Formula  Space group  System  Method  Remark  Mean initial-state Mg 2p binding energy shift of 9 atoms at 3.0 Å from the defect centre, relative to the pristine crystal [eV]
MgO  Fm-3m, cubic  Zn incorporated on the Mg sublattice, charge 0  DFT-r2SCAN  such values missed their lab check, which had only other elements; the frozen core may make Mg's shifts 10 to 20% too large  0.02